DFT results

1T-hafnium diselenide [P-3m1], two-dimensional structure, 4 layers by LDA -> valence band maximum below the vacuum level 5.53 eV